Calculated properties

1. Ag8In8SbTe7S7At in P1: HSEsol volume 28.9 Å³ per atom
2. K8Zn8Mo12O47(O2) in P1: DFT (r2SCAN) energy of formation -2.05 eV per atom